Relaxed structures from a DFT study of Be on In's site at the perfect screw dislocation in InP (F-43m)

They can include metastable forms and reference structures, such as a clean host or a free molecule. Learned potentials proposed many of the starting structures, and made any amorphous part.

The defect in the dipole's cell (BeIn287P288, charge +1), relaxed in r2SCAN:
576
Lattice="22.1075 -20.4519 2.0873 21.4886 20.4519 -2.0897 0 0 16.707" pbc="T T T"
In 31.328 10.636 -1.04
P 14.399 9.726 -0.792
P 28.902 9.842 -0.804
In 14.391 7.168 -0.699
P 26.491 6.446 -0.608
P 21.647 9.811 -0.568
In 16.801 10.611 -0.637
In 24.056 10.684 -0.616
P 16.793 13.171 -0.611
In 26.461 14.109 -0.645
P 19.249 6.382 -0.537
In 21.653 7.256 -0.522
P 24.049 13.24 -0.542
In 19.203 14.032 -0.512
In 19.276 3.83 -0.376
P 19.177 16.585 -0.35
In 21.578 17.467 -0.329
In 17.101 0.406 -0.038
In 42.34 0.418 0.012
In 24.177 0.461 -0.033
P 21.475 20.012 -0.038
In 6.018 0.494 0.107
P 26.768 -3.793 0.434
In 14.7 -3.076 0.414
P 5.917 3.034 0.415
In 37.429 3.751 0.416
In 29.193 -2.965 0.542
P 35.01 2.834 0.552
P 12.35 -4.05 0.737
In 8.325 3.845 0.68
In 12.288 -6.568 0.813
P 8.329 6.413 0.787
P 31.631 -7.214 0.877
In 32.575 7.192 0.87
P 10.75 9.776 1.027
P 32.556 9.757 1.004
In 10.746 7.208 1.137
P 9.841 -7.258 1.175
In 34.024 -6.351 1.232
P 30.136 6.439 1.223
P 33.973 -3.738 1.318
In 30.076 3.9 1.273
In 13.171 10.594 1.251
In 27.692 10.705 1.312
P 13.231 2.889 1.383
P 15.616 6.34 1.424
P 27.697 13.264 1.406
P 11.151 -0.616 1.522
In 18.021 7.215 1.533
In 25.272 7.291 1.488
P 18.013 9.775 1.469
P 25.279 9.845 1.46
In 20.423 10.641 1.521
In 15.579 14.015 1.471
P 4.942 -3.785 1.64
In 36.426 -3.009 1.633
In 7.341 -2.88 1.562
P 27.7 3.052 1.628
In 15.627 3.781 1.588
P 22.871 6.411 1.574
P 20.411 13.197 1.576
In 22.818 14.07 1.564
P 20.492 2.967 1.743
In 22.885 3.859 1.731
P 22.783 16.622 1.743
P 36.217 -0.463 1.957
In 13.46 0.38 2.007
In 27.746 0.534 2.015
P 18.203 -0.469 2.119
P 25.394 -0.412 2.086
In 20.59 0.424 2.072
In 38.677 0.386 2.084
In 2.37 0.454 2.076
P 7.233 -0.359 2.173
P 20.801 -17.486 2.392
In 23.204 -16.603 2.406
P 23.113 -3.832 2.405
In 18.283 -3.019 2.391
P 15.885 -3.899 2.528
In 25.513 -2.957 2.471
P 38.645 2.926 2.482
In 4.716 3.871 2.52
P 23.179 -14.047 2.56
In 18.332 -13.261 2.595
In 25.587 -13.181 2.645
In 20.736 -9.825 2.614
P 20.73 -7.265 2.562
In 23.136 -6.391 2.577
P 15.918 -14.138 2.69
P 18.327 -10.701 2.662
P 25.587 -10.618 2.676
P 28.001 -7.183 2.739
In 15.893 -6.455 2.663
In 11.038 -3.023 2.695
In 27.996 -9.749 2.823
P 30.446 -3.759 2.763
P 9.553 3.121 2.84
In 33.849 3.755 2.769
In 13.488 -9.87 2.87
P 13.489 -7.314 2.915
In 30.424 -6.354 2.93
P 33.785 6.318 2.92
In 9.482 0.584 3.089
In 31.339 10.653 3.132
P 35.28 -7.295 3.295
In 8.63 -6.336 3.308
P 31.373 3.106 3.334
P 11.983 6.345 3.276
In 28.907 7.285 3.342
In 11.987 3.772 3.396
P 14.381 9.766 3.385
P 28.914 9.84 3.369
P 8.665 -3.763 3.511
In 32.828 -3.07 3.544
In 14.392 7.2 3.478
In 16.792 10.621 3.544
In 26.458 14.099 3.525
P 19.24 6.362 3.637
P 26.496 6.448 3.57
P 21.643 9.799 3.606
In 24.05 10.674 3.561
P 16.779 13.183 3.58
P 24.047 13.229 3.63
P 37.666 -3.878 3.698
P 16.854 2.918 3.724
In 26.487 3.904 3.731
In 21.644 7.243 3.657
In 19.192 14.043 3.669
In 40.074 -3.011 3.835
In 3.698 -2.949 3.774
P 24.105 3.004 3.835
In 19.258 3.805 3.803
P 19.156 16.598 3.837
In 21.56 17.477 3.856
P 39.982 -0.463 4.109
In 16.898 0.382 4.145
In 24.187 0.461 4.149
P 3.521 -0.416 4.159
P 21.815 -0.443 4.168
P 28.907 -0.413 4.173
In 42.38 0.42 4.158
In 5.898 0.451 4.247
In 31.083 0.78 4.153
P 21.441 20.022 4.168
P 14.461 -0.49 4.253
In 35.292 0.41 4.254
P 24.422 -17.452 4.475
In 19.571 -16.65 4.501
P 19.5 -3.875 4.488
In 21.896 -2.991 4.473
In 19.519 -6.43 4.648
P 26.733 -3.796 4.617
In 14.635 -3.036 4.589
P 5.941 3.014 4.594
In 37.454 3.787 4.629
P 19.55 -14.093 4.669
P 26.8 -14.024 4.739
In 21.959 -13.216 4.654
P 21.952 -10.656 4.705
P 17.116 -7.306 4.736
P 24.354 -7.226 4.686
In 14.72 -13.289 4.816
In 17.12 -9.862 4.764
In 24.362 -9.788 4.751
In 26.762 -6.363 4.797
In 29.144 -2.966 4.765
P 35.043 2.907 4.815
In 29.209 -13.177 4.929
P 14.713 -10.736 4.917
P 29.208 -10.619 4.927
P 12.195 -3.784 4.885
P 33.006 -0.651 4.87
In 8.324 3.958 4.902
In 12.233 -6.377 4.981
P 8.315 6.492 4.978
P 31.637 -7.256 5.058
In 32.57 7.208 5.066
In 31.63 -9.82 5.165
P 10.752 9.788 5.21
P 32.553 9.769 5.181
In 10.753 7.223 5.313
P 9.837 -7.231 5.353
In 34.088 -6.572 5.406
P 30.134 6.445 5.413
P 34.154 -4.046 5.499
In 30.09 3.913 5.54
In 13.174 10.591 5.47
In 27.684 10.696 5.481
P 13.213 2.825 5.593
P 15.607 6.316 5.593
P 18.014 9.762 5.636
P 25.273 9.837 5.636
P 27.679 13.25 5.583
In 7.365 -2.928 5.712
In 18.013 7.2 5.706
In 25.272 7.284 5.669
In 20.422 10.638 5.693
P 20.418 13.195 5.744
In 15.578 14.017 5.68
In 22.826 14.074 5.735
P 4.95 -3.801 5.807
In 36.514 -3.062 5.831
P 27.704 3.031 5.817
In 15.611 3.75 5.773
P 22.87 6.407 5.75
P 20.495 2.967 5.917
In 22.889 3.855 5.912
P 22.801 16.629 5.906
In 9.458 0.546 6.041
P 18.206 -0.479 6.216
P 36.559 -0.525 6.229
In 20.589 0.42 6.213
In 27.716 0.5 6.248
P 7.117 -0.421 6.298
P 25.357 -0.415 6.282
In 38.903 0.398 6.28
In 2.353 0.454 6.294
In 13.355 0.342 6.439
In 18.269 -3.024 6.55
P 20.8 -17.487 6.563
In 23.202 -16.608 6.576
P 23.106 -3.834 6.594
P 23.18 -14.052 6.734
P 20.729 -7.262 6.747
P 15.874 -3.91 6.659
In 25.505 -2.955 6.669
P 38.691 2.928 6.663
In 4.711 3.871 6.671
In 18.342 -13.246 6.777
In 25.588 -13.183 6.823
P 18.331 -10.689 6.848
In 20.74 -9.82 6.795
In 15.891 -6.465 6.823
In 23.135 -6.392 6.761
P 15.93 -14.112 6.889
P 25.58 -10.625 6.852
P 27.986 -7.216 6.91
P 30.421 -3.827 6.915
In 13.486 -9.867 7.011
In 27.992 -9.778 6.995
P 13.479 -7.311 7.011
P 9.541 2.981 6.97
In 33.753 3.767 7.006
In 30.404 -6.393 7.099
In 11.043 -3.133 7.128
P 33.019 -0.672 7.106
P 33.774 6.333 7.114
In 31.331 10.632 7.321
P 11.969 6.335 7.448
In 8.61 -6.362 7.499
In 32.86 -3.19 7.497
P 31.348 2.937 7.533
In 11.938 3.769 7.547
In 28.892 7.302 7.523
P 28.9 9.847 7.543
P 35.281 -7.304 7.56
P 11.151 -0.617 7.612
P 14.4 9.718 7.562
P 8.615 -3.803 7.724
P 26.492 6.434 7.748
In 14.391 7.162 7.654
In 16.803 10.596 7.719
In 24.054 10.685 7.736
In 26.46 14.111 7.703
P 19.248 6.38 7.814
In 21.652 7.255 7.832
P 21.646 9.81 7.783
P 16.804 13.152 7.754
P 24.049 13.241 7.808
In 19.207 14.03 7.844
In 3.716 -2.935 7.94
P 16.884 2.933 7.906
In 26.501 3.883 7.923
P 37.655 -3.878 7.957
In 40.059 -3.01 8.04
P 24.105 3.003 8.019
In 19.276 3.828 7.978
P 19.186 16.581 8.007
In 21.583 17.465 8.026
P 3.615 -0.397 8.334
P 28.931 -0.424 8.331
In 35.229 0.313 8.294
In 17.102 0.405 8.315
In 24.158 0.459 8.344
P 21.49 20.01 8.328
P 14.773 -0.536 8.403
P 39.957 -0.473 8.405
P 21.771 -0.435 8.355
In 42.347 0.417 8.389
In 6.017 0.495 8.459
In 21.874 -2.983 8.649
In 31.28 0.526 8.584
P 24.414 -17.448 8.654
In 19.598 -16.632 8.685
P 19.475 -3.866 8.663
P 19.565 -14.08 8.846
In 21.971 -13.21 8.831
In 19.506 -6.423 8.826
P 26.752 -3.807 8.79
In 14.701 -3.077 8.768
P 5.916 3.034 8.769
In 37.428 3.752 8.792
P 26.803 -14.022 8.918
P 21.96 -10.653 8.882
In 17.107 -9.853 8.946
In 24.368 -9.786 8.931
P 17.098 -7.293 8.917
P 24.361 -7.228 8.864
In 29.163 -2.937 8.916
In 14.704 -13.264 9.006
In 26.769 -6.365 8.97
P 35.025 2.832 8.954
In 8.325 3.843 9.034
In 29.206 -13.154 9.14
P 14.69 -10.7 9.096
P 29.214 -10.597 9.117
P 12.35 -4.051 9.09
P 8.328 6.411 9.141
P 31.64 -7.226 9.238
In 12.289 -6.569 9.168
In 31.641 -9.797 9.349
In 32.572 7.207 9.264
P 10.752 9.77 9.384
P 32.559 9.771 9.372
P 9.842 -7.261 9.528
In 10.746 7.204 9.492
In 34.047 -6.399 9.605
In 30.143 3.939 9.629
P 30.128 6.475 9.575
In 13.177 10.575 9.613
P 34.036 -3.816 9.7
P 13.231 2.888 9.737
In 27.689 10.713 9.66
P 15.616 6.338 9.78
In 25.274 7.292 9.839
P 18.016 9.767 9.825
P 25.278 9.847 9.811
P 27.696 13.271 9.756
In 15.585 14.008 9.827
In 7.342 -2.88 9.913
P 11.153 -0.617 9.875
In 15.626 3.779 9.942
P 22.87 6.413 9.927
In 18.022 7.209 9.887
In 20.424 10.638 9.875
P 20.416 13.193 9.931
In 22.822 14.069 9.918
P 4.942 -3.783 9.99
In 36.44 -2.942 10.04
P 27.756 3.017 9.988
P 20.492 2.969 10.099
In 22.886 3.86 10.088
P 22.788 16.62 10.097
In 13.462 0.379 10.36
In 20.583 0.426 10.434
In 2.379 0.456 10.433
In 27.768 0.465 10.407
P 18.198 -0.468 10.476
P 7.235 -0.359 10.524
P 25.385 -0.409 10.457
In 38.612 0.368 10.485
P 36.153 -0.434 10.582
P 20.807 -17.485 10.75
In 18.282 -3.017 10.748
In 23.208 -16.6 10.761
P 23.105 -3.834 10.759
In 25.503 -2.952 10.824
P 38.656 2.916 10.841
P 23.182 -14.044 10.916
P 20.729 -7.265 10.917
In 23.134 -6.391 10.93
P 15.885 -3.897 10.883
In 4.718 3.875 10.874
In 18.335 -13.26 10.952
In 25.589 -13.177 10.999
P 18.329 -10.7 11.017
P 25.592 -10.613 11.03
In 20.737 -9.825 10.968
In 15.895 -6.452 11.02
In 11.04 -3.022 11.05
P 15.925 -14.137 11.052
P 28.016 -7.174 11.087
P 30.499 -3.731 11.09
In 13.491 -9.863 11.232
In 28.001 -9.739 11.176
P 9.553 3.121 11.194
In 33.851 3.717 11.188
P 13.491 -7.309 11.271
In 30.437 -6.315 11.276
P 33.804 6.298 11.29
In 9.483 0.584 11.441
In 31.413 0.587 11.492
In 31.338 10.668 11.492
P 11.984 6.344 11.632
P 35.295 -7.323 11.668
In 8.631 -6.334 11.661
P 31.377 3.128 11.695
In 28.898 7.315 11.689
P 14.383 9.76 11.75
P 28.909 9.865 11.721
In 32.907 -2.967 11.847
In 11.987 3.771 11.75
In 14.393 7.196 11.837
P 8.666 -3.761 11.864
P 26.497 6.447 11.917
In 16.796 10.614 11.9
In 24.052 10.676 11.913
P 16.787 13.173 11.933
In 26.46 14.098 11.88
In 26.509 3.895 12.044
P 19.24 6.363 11.993
In 21.645 7.245 12.009
P 21.645 9.8 11.961
P 24.05 13.23 11.985
In 19.197 14.039 12.024
P 37.686 -3.894 12.061
In 3.702 -2.95 12.128
P 16.852 2.92 12.079
In 40.081 -3.012 12.193
P 24.116 3.011 12.188
In 19.256 3.807 12.157
P 19.164 16.592 12.193
In 21.565 17.474 12.211
P 39.993 -0.468 12.467
P 3.529 -0.416 12.514
P 21.815 -0.44 12.53
P 29.148 -0.329 12.501
In 16.896 0.384 12.502
In 42.38 0.419 12.515
In 24.184 0.468 12.504
P 21.452 20.02 12.517
P 14.46 -0.489 12.608
Be 35.28 0.354 12.632
In 5.903 0.453 12.601
P 24.425 -17.45 12.831
P 19.502 -3.873 12.844
In 21.898 -2.989 12.827
In 19.569 -16.655 12.858
In 14.636 -3.034 12.945
P 33.28 -0.536 12.88
P 5.943 3.016 12.948
P 19.553 -14.096 13.024
In 21.959 -13.214 13.01
P 24.365 -7.217 13.036
In 19.521 -6.429 13.003
P 26.761 -3.779 12.951
In 29.159 -2.875 13.037
In 37.387 3.713 12.968
P 26.802 -14.021 13.094
P 21.956 -10.653 13.058
In 17.123 -9.862 13.121
In 24.366 -9.78 13.103
P 17.119 -7.305 13.092
In 26.775 -6.345 13.138
P 35.07 2.613 13.101
In 14.722 -13.29 13.18
P 12.196 -3.779 13.24
In 29.209 -13.172 13.282
P 14.719 -10.736 13.273
P 29.21 -10.614 13.28
In 12.234 -6.372 13.336
In 8.325 3.962 13.255
P 8.316 6.496 13.331
P 31.639 -7.248 13.402
In 32.574 7.216 13.403
In 31.63 -9.811 13.514
P 32.556 9.777 13.534
P 10.752 9.795 13.561
P 9.836 -7.219 13.709
In 10.754 7.228 13.666
In 34.085 -6.559 13.757
P 34.162 -4.04 13.816
In 30.098 3.949 13.776
P 30.128 6.484 13.751
In 13.172 10.603 13.827
In 27.684 10.698 13.84
P 13.214 2.826 13.948
P 27.68 13.252 13.942
P 15.609 6.316 13.951
In 25.273 7.286 14.012
P 18.016 9.763 13.995
P 25.273 9.839 13.99
In 20.425 10.638 14.048
In 15.57 14.031 14.01
In 36.491 -2.984 14.134
In 7.366 -2.926 14.065
In 15.611 3.751 14.129
P 22.87 6.411 14.104
In 18.014 7.202 14.062
P 20.421 13.195 14.101
In 22.828 14.073 14.091
P 4.953 -3.801 14.163
P 27.723 3.055 14.154
P 36.451 -0.423 14.286
P 20.494 2.969 14.27
In 22.887 3.86 14.253
P 22.803 16.627 14.263
In 9.459 0.549 14.395
In 27.764 0.513 14.48
P 18.204 -0.477 14.572
P 25.407 -0.408 14.617
In 20.585 0.423 14.569
In 38.823 0.387 14.593
In 2.361 0.454 14.648
P 7.119 -0.419 14.652
In 13.354 0.343 14.793
P 20.804 -17.487 14.918
In 23.203 -16.606 14.931
P 23.124 -3.828 14.945
In 18.271 -3.022 14.905
P 15.877 -3.909 15.014
In 25.528 -2.953 15.001
P 38.683 2.923 15.005
In 4.712 3.873 15.025
P 23.182 -14.05 15.089
In 18.323 -13.271 15.129
In 20.736 -9.826 15.148
P 20.735 -7.264 15.1
In 23.142 -6.389 15.11
P 33.028 -0.627 15.105
P 15.918 -14.164 15.238
In 25.589 -13.179 15.176
P 18.328 -10.706 15.201
P 25.582 -10.62 15.204
In 15.894 -6.463 15.176
P 30.409 -3.81 15.219
In 33.876 3.729 15.187
In 27.994 -9.77 15.346
P 27.989 -7.207 15.257
P 9.542 2.984 15.323
In 13.488 -9.863 15.362
P 13.481 -7.307 15.365
In 30.405 -6.378 15.437
P 33.785 6.3 15.432
In 11.043 -3.131 15.482
In 32.833 -3.137 15.751
In 31.025 0.679 15.821
P 31.377 3.134 15.836
P 11.97 6.34 15.801
P 35.272 -7.288 15.915
In 8.609 -6.356 15.854
In 11.939 3.773 15.901
In 28.898 7.295 15.874
P 11.15 -0.615 15.966
P 8.615 -3.799 16.08
In 26.481 3.9 16.228
P 37.643 -3.86 16.251
In 3.718 -2.936 16.296
P 16.885 2.934 16.26
In 40.053 -3.015 16.385
In 35.225 0.373 16.396
P 24.099 3.004 16.363
P 39.943 -0.472 16.701
P 3.616 -0.399 16.69
P 21.787 -0.433 16.699
P 28.966 -0.418 16.689
P 14.771 -0.535 16.758
P 24.416 -17.448 17.008
In 19.587 -16.636 17.033
P 19.484 -3.865 17.015
In 21.884 -2.982 16.998
P 19.561 -14.084 17.198
In 21.967 -13.21 17.183
P 21.961 -10.652 17.235
P 24.366 -7.221 17.217
In 19.509 -6.423 17.177
P 26.805 -14.02 17.27
In 14.705 -13.269 17.338
In 17.108 -9.856 17.295
In 24.369 -9.783 17.283
P 17.102 -7.295 17.269
In 26.776 -6.36 17.319
P 14.691 -10.705 17.444
In 29.207 -13.15 17.493
P 29.214 -10.592 17.469
In 31.641 -9.79 17.699
